Calculated properties

[LAK] Al2ZnP2I2, two-dimensional structure (remark: doubtful): electron affinity χ = 3.02 eV
[PBEsol] GeSi2N4 (space group P21/m), (010) surface, 7.4 Å film: electron affinity χ = 4.80 eV
[PBE+D3(BJ)] Sn2PtSSe5 (space group Cm), sheet, 2 layers (remark: doubtful): electron effective mass = 0.73 m_e
[PBE] ε-HfH2, point defect V_H×, 24-atom cell, H-rich (remark: doubtful: it includes the strain energy of another functional's geometry): energy of formation = 0.60 eV
[PBE+D3] B1 AgCl(001), 10.9 Å film: IP = 5.41 eV [observed: AgCl (Fm-3m): ionisation energy 7.55 eV (UPS)]
[LDA] hexagonal ZrN (space group No. 194), point defect P_N, 25% P: density of electronic states g(E) within roughly 0.4 eV on either side of the Fermi level = 0.243 states/eV per atom
[PBEsol] orthorhombic SnPdCuAg (space group No. 31): volume = 15.9 Å³ per atom
[PBE] orthorhombic Mo2Ti (space group No. 69): volume = 15.9 Å³ per atom
[rSCAN] 2H-GaAgO2 (space group No. 194), point defect N_O, 25% N: net magnetic moment of the simulation cell (spin only) = 1 Bohr magnetons, highest spin moment of any atom = 0.312 Bohr magnetons
[PBE+D3(BJ)] monoclinic TaGaTe4 (space group No. 10): density of electronic states g(E) within roughly 0.2 eV on either side of the Fermi level = 0.511 states/eV per atom
[RPBE] osbornite (TiN), (001) face, 10.6 Å film: electron work function = 2.71 eV [observed: TiN (Fm-3m): work function 4.5 eV (approximate value)]
[PBE] bcc In: a = 3.818 angstrom
[r2SCAN] cubic SrF2 (space group Fm-3m), In substituting for Sr, 1 in 8: net magnetic moment of the simulation cell (spin only) = 1 Bohr magnetons, highest spin moment of any atom = 0.519 Bohr magnetons
[r2SCAN] PbHfO3 (space group Pbam), neutral Pb vacancy (8-fold site), 40-atom cell (remark: doubtful: the moment doesn't fit the electron count, so bands are partly filled on this k-mesh): net magnetic moment of the simulation cell (spin only) = 0.902 Bohr magnetons, highest spin moment of any atom = 0.092 Bohr magnetons
[PBEsol] rhombohedral Zn3Mg2S3Se2(11-20) (space group No. 160), 7.9 Å film: electron affinity χ = 3.55 eV
[PBEsol] orthorhombic CaSr3As2H2 (space group No. 69): heat of formation = -0.87 eV atom⁻¹